Rb2SiSe2S (C2/m) was studied in r2SCAN+rVV10, where its average net Bader charge per Rb atom equals 0.82 e, its average net Bader charge per Si atom equals 2.44 e, its average net Bader charge per Se atom equals -1.32 e and its average net Bader charge per S atom equals -1.44 e.

Within hybrid DFT (HSE06), CsFeBP3O11 (Pnma) is found to have a largest absolute integrated magnetization in any Fe atomic sphere of 4.12 μ_B.

Within r2SCAN+U, tetratitanium heptaoxide (P1) is found to have an electron density-of-states effective mass of 5.1 m_0, a Nc at 300 K of 2.9e+20 cm⁻³, an energy separation to the next conduction band of the same spin of 0.02 eV, a spin splitting between the conduction band edges of 0.05 eV, an effective mass of holes of 39 m_0 and a density of states effective mass of holes of 12 m_0.

Within r2SCAN+rVV10, Rb3NpV2Se6 (C2/m) is found to have an average atomic basin volume of rubidium from Bader analysis of 27.1 Å^3, an average atomic basin volume of neptunium from Bader analysis of 20.5 Å^3, an average atomic basin volume of vanadium from Bader analysis of 11.8 Å^3 and an average atomic basin volume of selenium from Bader analysis of 32.8 Å^3.

Within r2SCAN+rVV10, ScNa2KBr6 (R3) is found to have a hole effective mass in the ab plane of 20 m_0 and a hole mass parallel to the c-axis of 9.7 m_0.

Sc6Pt5 (Immm) was studied in DFT (r2SCAN), where its density of states at the Fermi energy including spin-orbit interaction equals 0.57 per eV per atom and its spin-orbit-corrected cohesive energy E_coh equals 5.73 eV atom⁻¹.

Within r2SCAN+rVV10 shifted to the HSE06 gap, Bi3IrS6 (P21/m) is found to have a calculated energy difference ΔE (absorption onset minus band gap) of 0.26 eV, a direct absorption onset at α = 10 μm⁻¹ of 1.86 eV, an optical absorption coefficient for vertical transitions at a wavelength of 589 nm of 11 per μm and a η_max of an ideal 0.5 μm thick solar cell (direct transitions only) of 24.0 %.

Within DFT (r2SCAN), Ru2Mg2Si (P4/mbm) is found to have an average net Bader charge per Mg atom of 1.57 e, an average net Bader charge per Ru atom of -1.73 e and an average net Bader charge per Si atom of 0.32 e.

FeAgCa2O3Se (P4/nmm) was studied in DFT (r2SCAN), where its magnetic moment equals 0.00 μB per atom.

Within DFT (r2SCAN), PdRh2La2 (Immm) is found to have an ε2^inter(3 eV) of 18 and an ε2^inter(5 eV) of 8.5.

zinc manganese oxide (Fddd) was studied in r2SCAN+U shifted to the HSE06 gap, where its refractive index for 589 nm light polarised parallel to the a-axis equals 2.30, its refractive index along the b axis at 589 nm equals 2.27 and its c-axis refractive index at 589 nm equals 2.02. In the lab, ZnMn2O4 (hetaerolite, I41/amd) shows a refractive index of 2.35 (at 589 nm, in the basal plane) and a refractive index of 2.14 (at 589 nm, along c).

Within DFT (r2SCAN), Sr3ZnTa2O9 (P-3m1) is found to have an electron eff. mass (ab plane) of 0.76 m_0 and an electron mass parallel to the c-axis of 1.2 m_0.